First-principles data

Crystal; Case; Method; Remark; Thermodynamic threshold (T = 0 K) [eV]
gas-phase dissociative ionization e⁻ + La(NEtMe)2(OH) → La(NEtMe)(OH) + NEtMe⁺ (rearranged) + 2 e⁻; -; ωB97M-V//ωB97X-D3(BJ); not checked against measurements; 8.63
gas-phase dissociative ionization e⁻ + V(NMe2)2 → V(NMe2) + NMe2⁺ (rearranged) + 2 e⁻; -; B2GP-PLYP-D3(BJ)//ωB97X-D3(BJ); not checked against measurements; 9.01
the gas-phase dissociative ionization e⁻ + MnCp(C2Me2)(CO) → MnCp(CO) + MeC≡CMe⁺ + 2 e⁻; C2Me2: 2-butyne; r2SCAN-D4//ωB97X-D3(BJ); "not checked against measurements; a ground state's spin is unsure"; 10.49
gas-phase dissociative electron attachment e⁻ + SbMe2(OSiMe3) → SbMe2 + OSiMe3⁻; -; ωB97M-V//ωB97X-D3(BJ); not checked against measurements; 0.80
the gas-phase dissociative electron attachment e⁻ + MgH(NiPr2) → Mg(NiPr2)⁻ + H; -; B2GP-PLYP-D3(BJ)//ωB97X-D3(BJ); not checked against measurements; 2.01
gas-phase dissociative electron attachment e⁻ + Co(CO)2(NO)(py) → Co(CO)(NO)(py)⁻ + CO; py: pyridine; B2GP-PLYP-D3(BJ)//ωB97X-D3(BJ); "not checked against measurements; the double hybrid and the other functionals disagree"; 1.31
gas-phase ion-pair formation e⁻ + P(SiMe3)Cl2 → PCl2⁻ + SiMe3⁺ + e⁻; -; PBE0-D3(BJ)//ωB97X-D3(BJ); not checked against measurements; 7.57
the gas-phase ion-pair formation e⁻ + Mg(OH)(acac) → Mg(OH)⁺ + acac⁻ + e⁻; acac: acetylacetonato; ωB97M-V//ωB97X-D3(BJ); not checked against measurements; 9.82
the gas-phase dissociative ionization e⁻ + ScCl3(NCMe) → ScCl3⁺ + MeCN + 2 e⁻; NCMe: acetonitrile; CCSD(T)//ωB97X-D3(BJ); not checked against measurements; 12.55
the gas-phase dissociative ionization e⁻ + VO(OEt)3 → V(OEt)3⁺ + O + 2 e⁻; -; B2GP-PLYP-D3(BJ)//ωB97X-D3(BJ); not checked against measurements; 13.04
the gas-phase dissociative electron attachment e⁻ + HfCp(NMe2) → HfCp + NMe2⁻; -; CCSD(T)//ωB97X-D3(BJ); "not checked against measurements; spin-contaminated"; 3.31
gas-phase dissociative electron attachment e⁻ + LaCl2(OtBu) → LaCl(OtBu) + Cl⁻; -; B2GP-PLYP-D3(BJ)//ωB97X-D3(BJ); not checked against measurements; 1.73
the gas-phase dissociative electron attachment e⁻ + ScEt2(NH2) → ScEt2⁻ + NH2; -; ωB97M-V//ωB97X-D3(BJ); not checked against measurements; 3.71
the gas-phase dissociative electron attachment e⁻ + B(OEt)3 → B(OEt)2⁻ + OEt; -; CCSD(T)//ωB97X-D3(BJ); "not checked against measurements; a structure keeps a stray imaginary mode"; 5.30
gas-phase dissociative ionization e⁻ + SiF(NMe2)3 → SiF(NMe2)2 + NMe2⁺ (rearranged) + 2 e⁻; -; B2GP-PLYP-D3(BJ)//ωB97X-D3(BJ); not checked against measurements; 10.05
the gas-phase dissociative ionization e⁻ + Cu(nacnac)(OH2) → Cu(nacnac)⁺ + H2O + 2 e⁻; nacnac: N,N'-dimethyl-2,4-pentanediiminato; PBE0-D3(BJ)//ωB97X-D3(BJ); not checked against measurements; 6.92
dissociative electron attachment to gas-phase Co(OAc)3 forming OAc⁻ and Co(OAc)2; -; B2GP-PLYP-D3(BJ)//ωB97X-D3(BJ); not checked against measurements; -1.32
gas-phase ion-pair formation e⁻ + ScCl2(OtBu) → ScCl(OtBu)⁺ + Cl⁻ + e⁻; -; ωB97M-V//ωB97X-D3(BJ); not checked against measurements; 7.85
the gas-phase dissociative ionization e⁻ + La(NH2)(OEt)2 → La(OEt)2⁺ + NH2 + 2 e⁻; -; B2GP-PLYP-D3(BJ)//ωB97X-D3(BJ); not checked against measurements; 8.55
gas-phase e⁻ + LaCl3(C5H5N) → LaCl3 + [C5H5N]⁺ + 2 e⁻; py: pyridine; B2GP-PLYP-D3(BJ)//ωB97X-D3(BJ); not checked against measurements; 10.64
gas-phase dissociative ionization e⁻ + SbH(tBu)2 → SbH(tBu) + tBu⁺ + 2 e⁻; -; CCSD(T)//ωB97X-D3(BJ); not checked against measurements; 8.88
gas-phase dissociative electron attachment e⁻ + BCl2(NHtBu) → BCl(NHtBu)⁻ + Cl; -; CCSD(T)//ωB97X-D3(BJ); not checked against measurements; 4.36
gas-phase dissociative ionization e⁻ + W(CO)4(thf) → W(CO)3(thf)⁺ + CO + 2 e⁻; thf: tetrahydrofuran; B2GP-PLYP-D3(BJ)//ωB97X-D3(BJ); not checked against measurements; 8.93
gas-phase dissociative ionization e⁻ + TeMe(NEt2) → TeMe⁺ + NEt2 + 2 e⁻; -; B2GP-PLYP-D3(BJ)//ωB97X-D3(BJ); not checked against measurements; 9.99
the gas-phase dissociative ionization e⁻ + Se(SMe)2 → Se(SMe) + SMe⁺ (rearranged) + 2 e⁻; -; PBE0-D3(BJ)//ωB97X-D3(BJ); not checked against measurements; 10.11
gas-phase dissociative electron attachment e⁻ + PH(NEt2)2 → P(NEt2)2⁻ + H; -; ωB97M-V//ωB97X-D3(BJ); not checked against measurements; 2.61
gas-phase dissociative ionization e⁻ + SiCl(NMe2) → SiCl + NMe2⁺ (rearranged) + 2 e⁻; -; CCSD(T)//ωB97X-D3(BJ); not checked against measurements; 9.83
gas-phase dissociative electron attachment e⁻ + AsMe2(NEtMe) → AsMe2 + NEtMe⁻; -; B2GP-PLYP-D3(BJ)//ωB97X-D3(BJ); not checked against measurements; 1.83
the gas-phase dissociative electron attachment e⁻ + SiBr(NMe2)2 → Si(NMe2)2 + Br⁻; -; CCSD(T)//ωB97X-D3(BJ); not checked against measurements; -1.11
gas-phase dissociative electron attachment e⁻ + Ge(hmds)(OH) → Ge(OH) + hmds⁻; hmds: bis(trimethylsilyl)amido; ωB97M-V//ωB97X-D3(BJ); not checked against measurements; 1.30
gas-phase dissociative electron attachment e⁻ + IrCp(vtms)(CO) → IrCp(vtms)⁻ (rearranged) + CO; vtms: vinyltrimethylsilane; ωB97M-V//ωB97X-D3(BJ); "not checked against measurements; far from the other functionals"; 1.18
gas-phase ion-pair formation e⁻ + Pt(CO)2(NMe3) → Pt(CO)2⁻ + NMe3⁺ + e⁻; -; ωB97M-V//ωB97X-D3(BJ); not checked against measurements; 7.51